{"formula": "MoRu2Ni", "sg": "#123", "case": "on the lattice of NbRu2Ni", "xc": "r²SCAN", "density of states N(E) averaged over approximately E_F ± 0.2 eV [states/eV per atom]": 0.661, "⟨v_F⟩ [10⁵ m/s]": 4.571, "maximum atom-resolved spin moment [Bohr magnetons]": 0.000}
{"formula": "MgCdZnSe3", "sg": "#186", "case": "at 6 GPa", "xc": "PBEsol", "cell volume per atom [Å³/atom]": 23.2}
{"formula": "Hf2Ti3Fe", "sg": "#166", "xc": "MACE-MPA-0 (machine-learned potential)", "elastic modulus C44 [GPa]": 49.31, "polycrystalline Poisson's ratio ν (Hill average)": 0.335, "longitudinal acoustic velocity (polycrystalline average) [km s⁻¹]": 4.784, "v_t (polycrystal) [km s⁻¹]": 2.386, "θ_D from elastic constants [K]": 309.1}
{"formula": "CsHg", "sg": "P-1", "xc": "PBEsol", "θ_D from elastic constants [K]": 66.36}